Calculated properties

Compound	Case	Functional	Remark	Thermochemical threshold E_th(0 K) [eV]
the gas-phase dissociative electron attachment e⁻ + Pt(MeCp)Me2 → Pt(MeCp)Me⁻ (rearranged) + CH3	-	PBE0-D3(BJ)//ωB97X-D3(BJ)	not checked against measurements	1.08
F-loss channel forming CHF2CF2⁻ in DEA to gaseous C2HF5	parent molecule: pentafluoroethane	B2GP-PLYP-D3(BJ)//ωB97X-D3(BJ)	not checked against measurements	3.74